Calculated properties

r²SCAN+rVV10 run on NaMgBi2 (space group I4/mmm) finished: V/N = 30 Å³/atom
r2SCAN run on Na2AgP (space group Cmcm) finished: bulk elastic modulus = 35 GPa
r2SCAN run on Sc3GeS2 (space group Immm) finished: volumetric mass density = 3.98 g/cm³, signed distance to the hull of all other phases (positive above) = -12 meV per atom, density of states at the Fermi level = 0.29 per eV per atom
r2SCAN run on TaRhP (space group Pnma), (110) slab finished: workfunction = 4.5 eV
HSE06+D3 run on DySbTe3 (space group R3m) finished: V/N = 31 Å³/atom
HSE06 run on SnWO4 (space group Pnna) finished: computed band gap = 2.1 eV [observed: band gap 1.7 eV (α, approximate)]
r2SCAN run on Y3As2Se (space group Immm) finished: r2SCAN-calculated λ × mean-squared phonon energy = 86 meV², electron-phonon-coupling-weighted log-average phonon energy = 18.6 meV
linear response in r²SCAN run on Y2Rh9B6 (space group P6/mmm) finished: dimensionless e-ph coupling constant = 0.15